First-principles data

compound & symmetry & case & theory & result \\
\hline
ScMg2Rh3 & P-3m1 & (11-20) surface & r²SCAN & work function 4.14 eV \\
Y2ThNi2 & Immm & (013) surface, no spin & r²SCAN & γ_surf 1.13 J/m2 \\
RbPb2I2Br3 & I-42m, #121 & - & HSE & calculated E_g 3.39 eV \\
NaLiIn2Te4 (sodium lithium indium telluride) & R-3m, #166 & - & HSE & calculated E_g 0.37 eV \\
GdGaAl22Ge6O48 & P1, #1 & - & HSE & calculated E_g 5.49 eV \\
Zn2SnSiAs4 & I-42m, #121 & - & HSE06+D3 & ΔE_f -0.21 eV/atom \\
NaAlI4 (sodium aluminum iodide) & Pnma, #62 & - & r2SCAN+rVV10 & magnetization M 0.00 μB/atom \\
RhIrP & Fm-3m & (111) surface & r²SCAN & γ_surf 1.80 J/m2 \\